Simulation summary

AlCd (P-6m2, No. 187) (1/1 superlattice) was studied in LDA, where its density of states within about 0.4 eV of the Fermi level equals 0.407 states/eV per atom.
Within HSE06, Nb2Ir3Pt3 (Fmmm, No. 69) is found to have a density of states within about 0.4 eV of the Fermi level of 0.388 states/eV per atom, a shear modulus (Hill average) of 163.7 GPa, a Young's modulus (Hill average) of 419.1 GPa, a highest zone-centre vibration of the computed cell of 201.1 cm⁻¹, an energy of mixing from NbIr3 and NbPt3 in the Pm-3m structure of -0.472 meV/atom and a Poisson's ratio (Hill average) of 0.281.